r²SCAN+U gives the Sr3MnSn2O9 (01-11) surface (space group P-3m1, No. 164) (outermost layer MnSn2O6, subsurface Sr3O3, from the bulk band edges) an ionization potential of 5.9 eV.